Calculated properties

Task: estimate the HSE06 (relaxed in HSE06) result for H_i in amorphous InGaZnO₄ (structure 7, 168 atoms per cell, E_F = E_C, μ = ½E(H₂)) (remark: a learned potential made the glass; not checked against measurements).
Answer: formation energy at the most stable site (charge +1) -0.99 eV and formation energy at the most stable site (charge -1, counting only the hydride at -1) 0.63 eV